We ran r²SCAN on Sc3Ni4Ge4 (Immm) and found that its elastic constant (C11) is 246 GPa, its elastic constant (C12) is 87.8 GPa, its elastic constant (C13) is 80.3 GPa, its elastic constant (C22) is 264 GPa, its elastic constant (C23) is 68.4 GPa and its elastic constant (C33) is 274 GPa.
When ZrTi2H4 (Fd-3m) is calculated with r²SCAN, the elastic constant (C11) is 231 GPa, the elastic constant (C12) is 92.3 GPa and the elastic constant (C44) is 77.0 GPa.
When Sr2Zn5Ga (Cmcm) is calculated with r²SCAN, the elastic constant (C44) is 20.2 GPa, the elastic constant (C55) is 29.7 GPa and the elastic constant (C66) is 22.5 GPa.
When Zr3N (R-3c) is calculated with r²SCAN, the elastic constant (C11) is 228 GPa, the elastic constant (C12) is 99.9 GPa, the elastic constant (C13) is 92.3 GPa, the elastic constant (C33) is 234 GPa, the elastic constant (C44) is 75.8 GPa and the elastic constant (C14) is -13.1 GPa.
When Pd2AgAu3 (Fddd) is calculated with r²SCAN, the elastic constant (C11) is 227 GPa, the elastic constant (C12) is 139 GPa, the elastic constant (C13) is 105 GPa, the elastic constant (C22) is 189 GPa, the elastic constant (C23) is 139 GPa and the elastic constant (C33) is 225 GPa.
When La6Ge2PS3 (C2/m) is calculated with r2SCAN+rVV10, the elastic constant (C44) is 69.8 GPa, the elastic constant (C55) is 34.7 GPa, the elastic constant (C66) is 33.3 GPa, the elastic constant (C15) is 18.9 GPa, the elastic constant (C25) is -8.1 GPa and the elastic constant (C35) is -5.3 GPa.
When La6TiGe2S14 (P3) is calculated with r²SCAN, the elastic constant (C15) is -1.3 GPa.
We ran r²SCAN on Mo2Ga4Al3 (C2/m) and found that its elastic constant (C46) is 14.5 GPa.
When LaPtGaSi (Cmcm) is calculated with r²SCAN, the elastic constant (C11) is 182 GPa, the elastic constant (C12) is 76.2 GPa, the elastic constant (C13) is 54.2 GPa, the elastic constant (C22) is 191 GPa, the elastic constant (C23) is 77.3 GPa and the elastic constant (C33) is 200 GPa.
When Mg2PdAl3 (R-3m) is calculated with r²SCAN, the elastic constant (C11) is 148 GPa, the elastic constant (C12) is 59.0 GPa, the elastic constant (C13) is 49.6 GPa, the elastic constant (C33) is 202 GPa, the elastic constant (C44) is 52.5 GPa and the elastic constant (C14) is 14.8 GPa.
We ran r²SCAN on ScMgPtZn (F-43m) and found that its elastic constant (C11) is 137 GPa, its elastic constant (C12) is 91.0 GPa and its elastic constant (C44) is 69.0 GPa.
When C8H8ClN3S (P-1) is calculated with r2SCAN+rVV10, the elastic constant (C24) is 0.5 GPa, the elastic constant (C25) is 2.0 GPa, the elastic constant (C26) is -2.6 GPa, the elastic constant (C34) is -0.4 GPa, the elastic constant (C35) is -17.6 GPa and the elastic constant (C36) is -1.3 GPa.
When SrCaSn(PO4)2 (P2_1/m) is calculated with r²SCAN, the elastic constant (C46) is -0.5 GPa.
When AgAsO4 (C2/c) is calculated with r²SCAN, the elastic constant (C11) is 74.0 GPa, the elastic constant (C12) is 18.0 GPa, the elastic constant (C13) is 27.9 GPa, the elastic constant (C22) is 26.9 GPa, the elastic constant (C23) is 20.1 GPa and the elastic constant (C33) is 58.0 GPa.
We ran r²SCAN on V11CrB8 (P2/m) and found that its elastic constant (C46) is 0.0 GPa.
We ran r²SCAN on ScHf5Zr2 (Fmm2) and found that its elastic constant (C44) is 54.6 GPa, its elastic constant (C55) is 59.0 GPa and its elastic constant (C66) is 54.6 GPa.
We ran r2SCAN+rVV10 on Tl2SeBr6 (I4/m) and found that its elastic constant (C16) is -2.1 GPa.
When Sr3CdIrO6 (R-3c) is calculated with r²SCAN, the elastic constant (C11) is 175 GPa, the elastic constant (C12) is 88.2 GPa, the elastic constant (C13) is 72.8 GPa, the elastic constant (C33) is 230 GPa, the elastic constant (C44) is 40.8 GPa and the elastic constant (C14) is -3.8 GPa.
When C5H9NO6S (P-1) is calculated with r2SCAN+rVV10, the elastic constant (C11) is 69.2 GPa, the elastic constant (C12) is 7.8 GPa, the elastic constant (C13) is 13.3 GPa, the elastic constant (C22) is 25.5 GPa, the elastic constant (C23) is 6.8 GPa and the elastic constant (C33) is 32.7 GPa.
We ran r²SCAN on BaAg(SO4)2 (C2/m) and found that its elastic constant (C11) is 44.4 GPa, its elastic constant (C12) is 21.5 GPa, its elastic constant (C13) is 21.3 GPa, its elastic constant (C22) is 126 GPa, its elastic constant (C23) is 63.3 GPa and its elastic constant (C33) is 100 GPa.
When BaCu2SnS4 (P3_121) is calculated with r²SCAN, the elastic constant (C11) is 94.7 GPa, the elastic constant (C12) is 38.7 GPa, the elastic constant (C13) is 41.9 GPa, the elastic constant (C33) is 96.7 GPa, the elastic constant (C44) is 28.4 GPa and the elastic constant (C14) is -0.7 GPa.
We ran r2SCAN+rVV10 on VOF3 (Pc) and found that its elastic constant (C44) is 24.9 GPa, its elastic constant (C55) is 19.5 GPa, its elastic constant (C66) is 15.8 GPa, its elastic constant (C15) is -4.8 GPa, its elastic constant (C25) is 4.1 GPa and its elastic constant (C35) is -9.1 GPa.
We ran r²SCAN on CsSc(HPO4)2 (P2_1/c) and found that its elastic constant (C46) is -1.2 GPa.
When CrNi12Ge3 (P4/mmm) is calculated with r²SCAN, the elastic constant (C11) is 295 GPa, the elastic constant (C12) is 169 GPa, the elastic constant (C13) is 170 GPa, the elastic constant (C33) is 290 GPa, the elastic constant (C44) is 123 GPa and the elastic constant (C66) is 123 GPa.
When YPtZn (P-62m) is calculated with r²SCAN, the elastic constant (C11) is 155 GPa, the elastic constant (C12) is 86.6 GPa, the elastic constant (C13) is 94.9 GPa, the elastic constant (C33) is 142 GPa and the elastic constant (C44) is 38.1 GPa.
When CaICl (C2/m) is calculated with r2SCAN+rVV10, the elastic constant (C46) is -2.6 GPa.
We ran r²SCAN on Ba2Mg3Ag (R-3m) and found that its elastic constant (C11) is 35.5 GPa, its elastic constant (C12) is 19.5 GPa, its elastic constant (C13) is 19.2 GPa, its elastic constant (C33) is 39.0 GPa, its elastic constant (C44) is 13.3 GPa and its elastic constant (C14) is 0.5 GPa.
We ran r2SCAN+U on Ba2VO(PO4)2 (C2/c) and found that its elastic constant (C46) is -1.7 GPa.
When BaTiV2O8 (P-3m1) is calculated with r²SCAN, the elastic constant (C11) is 157 GPa, the elastic constant (C12) is 78.6 GPa, the elastic constant (C13) is 39.1 GPa, the elastic constant (C33) is 101 GPa, the elastic constant (C44) is 33.2 GPa and the elastic constant (C14) is 9.6 GPa.
When Cs2CoSe2 (Ibam) is calculated with r2SCAN+rVV10, the elastic constant (C44) is -0.1 GPa, the elastic constant (C55) is 11.5 GPa and the elastic constant (C66) is 2.4 GPa.
We ran r²SCAN on Sc6Zn5Ga (Cmmm) and found that its elastic constant (C11) is 170 GPa, its elastic constant (C12) is 15.7 GPa, its elastic constant (C13) is 64.6 GPa, its elastic constant (C22) is 169 GPa, its elastic constant (C23) is 64.0 GPa and its elastic constant (C33) is 122 GPa.
When V6FePd (Pm-3) is calculated with r²SCAN, the elastic constant (C11) is 390 GPa, the elastic constant (C12) is 104 GPa and the elastic constant (C44) is 80.7 GPa.